First-principles data

The Ca-F pair (Ca_{Zr}–Fᵢ) in m-zirconia was studied in HSE06 (remark: Ca_Zr–F_i(-1) can rearrange into a lower defect; the host may rearrange around Ca_Zr–F_i(-1); Ca_Zr–F_i can rearrange into a lower defect), where its metastable transition level above valence band (-1/-2) equals 2.36 eV and its metastable transition level below conduction band (-1/-2) equals 2.85 eV.